Computed values

| Crystal | Symmetry | Case | Method | Result |
|---|---|---|---|---|
| GaAl<sub>2</sub>N<sub>2</sub>Sb | P3m1 | - | PET-OMat-S (machine-learned potential) | formation energy -0.4 eV/atom |
| BaAl<sub>2</sub>TiO<sub>6</sub> | R32 | - | DFT (PBEsol) | average volume per atom 11 Å³/atom |
| CuTe | - | nanosheet | DFT (PBEsol) | work function Φ 4.5 eV |
| ScAlO<sub>3</sub> | Cm | - | DFT (PBEsol) | computed lowest direct bandgap 4.202 eV |